Calculations on tetragonal CuFePd2 (I4/mmm) with DFT (PBE) yield a net magnetic moment μ of 0.95 μB/atom. With DFT (PBEsol), we obtain for Ca4Cu3IrN4 (Cmmm) a net magnetic moment μ of 0.00 μB/atom. With DFT (PBE), we obtain for Li2BeSi (P63/mmc) a net magnetic moment μ of 0.00 μB/atom. With r2SCAN+rVV10, we obtain for tetragonal KLi2P2Ru2 (I4/mmm) a net magnetic moment μ of 0.10 μB/atom. Calculations on monoclinic HfSe3Tl2 (P21/m) with r2SCAN+rVV10 yield a net magnetic moment μ of 0.00 μB/atom. Calculations on Ag3PO4 (P-43n) with DFT (r2SCAN) yield a net magnetic moment μ of 0.00 μB/atom. Calculations on cubic P4PdS3 (I-43m) with r2SCAN+rVV10 yield a net magnetic moment μ of 0.00 μB/atom. With DFT (r2SCAN), we obtain for tetragonal AuBePd (P4mm) a net magnetic moment μ of 0.00 μB/atom. Calculations on monoclinic ordered BiBr0.5Cl2.5 (C2) with r2SCAN+rVV10 yield a net magnetic moment μ of 0.00 μB/atom. With r2SCAN+D4, we obtain for tetragonal Bi2GeTe3 (P4/mmm) a net magnetic moment μ of 0.00 μB/atom. Calculations on monoclinic N2S3Sc4 (C2/m) with r2SCAN+rVV10 yield a net magnetic moment μ of 0.00 μB/atom. Calculations on orthorhombic HgSrTl2 (Cmcm) with DFT (r2SCAN) yield a net magnetic moment μ of 0.00 μB/atom. With r2SCAN+rVV10, we obtain for cubic AtCu (F-43m) a net magnetic moment μ of 0.00 μB/atom. With DFT (r2SCAN), we obtain for tetragonal As2Ir2Na (I4/mmm) a net magnetic moment μ of 0.00 μB/atom. Calculations on InO3Rh perovskite with DFT (r2SCAN) yield a net magnetic moment μ of 0.00 μB/atom. Calculations on Li3F2 (P-3m1) with r2SCAN+rVV10 yield a net magnetic moment μ of 0.00 μB/atom.